Simulation summary

formula & symmetry & case & method & theoretical band gap [eV] \\
\hline
bismuth sulfide Bi2S3 & - & 2D slab, +1% in-plane biaxial strain & WC & 0.93 \\
HfWO5 & C2 & +3.6% biaxial strain in the (100) plane & HSE06@PBE & 4.05 \\
nitratine (NaNO3) & - & (0001) in-plane biaxial strain of -1.2% & PBEsol & 2.97 \\
Mg2PtAg & P4/mmm & +1.8% shear strain between [100] and [001] & PBEsol & 0.00 \\